First-principles data

* tetragonal SrLa2S2F4(100) slab (I4/mmm), 4.0 Å film: r2SCAN+SOC surface energy γ 0.58 J/m²